Simulation summary

SG4 predicts that MoV2HfN2 (space group Imm2) has a DOS within ~0.4 eV of E_F of 0.645 states/eV per atom.

evGW0@r2SCAN gives SiGeS4 (space group I-4) (1 + 1 superlattice) a calculated VBM–CBM gap of 4.43 eV.